A (21̄1̄2)-oriented surface of β-tantalum heminitride was studied in r²SCAN, where its surface energy σ equals 3.04 J m⁻².
Within r2SCAN+rVV10, a (1 0 0)-oriented surface of TiCrO₅ (space group P4/n) (spin-unpolarized) is found to have a surface energy σ of 0.66 J m⁻².
Within r2SCAN+rVV10, a (011̄2)-oriented surface of Bi₂Mg₂Ba (space group P3̄m1) is found to have a surface energy σ of 0.63 J m⁻².
A (0 0 1)-oriented surface of Hf₃K₂Se₆ (space group C2/m) was studied in GGA-PBE, where its surface energy σ equals 0.26 J m⁻².